According to RPBE, indium at the coincidence-lattice interface between Cu(111) and the Al-terminated (0001) face of wurtzite-structure AlN (1 solute per 0.72 nm², 13:9 surface unit cell match, twist angle 13.9°, AlN strain -2.2% and -2.2%) (remark: the same calculation in r2SCAN missed its lab check; an idealized interface, with no sites tried inside the AlN; the conductor would break within itself first; includes a transfer of charge that parted faces wouldn't have) has a Rice-Wang strengthening energy per solute atom (positive = strengthening, negative = embrittling), solute remaining on the AlN surface of -0.67 eV.
According to RPBE, Sc-site Ru at the commensurate Al₃Sc(111)/TiN(111) heterointerface, Ti-terminated on the TiN side (1 solute per 0.87 nm², 1:4 surface unit cell match, twist angle 0°, TiN strain -3.4% and -3.4%) (remark: the same calculation in r2SCAN missed its lab check; an idealized interface, with no sites tried inside the TiN; the conductor would break within itself first) has a Rice-Wang strengthening energy per solute atom (positive = strengthening, negative = embrittling), solute remaining on the Al₃Sc surface of 0.22 eV.
According to DFT-PBEsol, Mn on the Si site at the coincidence interface between tetragonal MoSi₂(110) and N-terminated TiN(111) (1 solute per 0.71 nm², 4:9 surface unit cell match, twist angle 0.1°, TiN strain 0.9% and 0.6%) (remark: the same calculation in r2SCAN missed its lab check; an idealized interface, with no sites tried inside the TiN; the host has moments that may be an artifact; the fracture surfaces are metastable) has a Rice-Wang strengthening energy per solute atom (positive = strengthening, negative = embrittling), solute remaining on the TiN surface of -0.88 eV.
According to RPBE, Nb at the coincidence interface of Rh(111) with Ti-terminated TiN(111) (one solute atom per 1.00 nm², matched at 16:13 surface cells, rotated by 13.9°, TiN strained by -0.4% and -0.4%) (remark: the same calculation in r2SCAN missed its lab check; an idealized interface, with no sites tried inside the TiN; the conductor would break within itself first) has a Rice-Wang strengthening energy per solute atom (positive = strengthening, negative = embrittling), solute remaining on the TiN surface of 3.22 eV.
At the DFT-r2SCAN level, interstitial O at the coincidence interface of IrAl(110) with Ta-terminated WC-type TaN(0001) (1 solute per 1.14 nm², 9:16 surface unit cell match, twist angle 5.9°, TaN strain -0.4% and -4.2%) (remark: this method missed its lab check; an idealized interface, with no sites tried inside the TaN; the host has moments that may be an artifact; the conductor would break within itself first) shows a Rice-Wang strengthening energy per solute atom (positive = strengthening, negative = embrittling), solute remaining on the TaN surface of -2.84 eV and a W_sep(segregated) − W_sep(clean) per unit area, solute on the TaN fracture surface of -0.40 J m⁻².
According to RPBE, manganese at the coincidence-lattice interface between the (110) face of Mo and the (001) face of TiN (1 solute per 0.84 nm², 12:10 surface unit cell match, twist angle 26.2°, TiN strain -1.9% and -4.1%) (remark: the same calculation in r2SCAN missed its lab check; an idealized interface, with no sites tried inside the TiN; the fracture surfaces are metastable) has a change in Griffith work of interfacial separation per solute atom (Rice-Wang, negative if embrittling), solute on the molybdenum fracture surface of -0.39 eV.
According to r2SCAN+rVV10, S at the Ru(0001)/bilayer graphene coincidence interface (interfacial area of 0.82 nm² per solute, 13:16 surface-cell matching, rotated 13.9°, strains of -1% and -1% applied to the graphene) (remark: the same calculation in r2SCAN missed its lab check; an idealized interface, with no sites tried inside the graphene) has a Rice-Wang strengthening energy per solute atom (negative if embrittling) with the solute on the graphene fracture surface of 3.30 eV and a solute-induced change in the work of separation per unit area (solute on the graphene fracture surface) of 0.65 J m⁻².
According to DFT-r2SCAN, Mn replacing Ti at the (113) twin boundary in C54-phase TiSi₂ (0.72 nm² of boundary area per solute atom, cell axes in order of increasing length a, b, c) (remark: not checked against measurements; the fracture surfaces are metastable) has a Rice-Wang ΔW_sep per solute, no solute migration to a better surface site after cleavage (< 0 embrittling) of 0.16 eV, a segregation-induced change in ideal work of fracture per unit area, solute staying at its as-cleaved site of 0.04 J m⁻² and a free surface segregation energy E_seg (bulk TiSi₂ substitutional reference, solute not moved from its as-cleaved site, exothermic negative) of -0.82 eV.